With HSE06, we obtain for La2ZnPtO6 [P21/c] a calculated electronic band gap of 3.40 eV.
With r²SCAN, we obtain for MnPd6Sb [P4/mmm] a density of 10.89 g/cc, a signed distance to the hull of all other phases (positive above) of 8 meV/atom, a cohesive energy Ec of 4.18 eV/atom and a density of states at the Fermi level of 0.49 per eV per atom.
Calculations on CaTa4O11 [P6_322] with r²SCAN yield an effective static dielectric constant seen by a point charge of 36.9.
With r2SCAN+rVV10, we obtain for the (0001) surface of Mg2TeI2 [R-3m] an electron affinity Eea calculated with a semilocal XC functional of 3.49 eV and a semilocal IP of 5.65 eV.